Calculated properties

We ran PBEsol on Ni3AgCuIn (space group P-6m2) (P = 2.5 GPa) and found that its electronic DOS in a window of about ±0.2 eV centered on the Fermi energy is 0.636 states/eV per atom.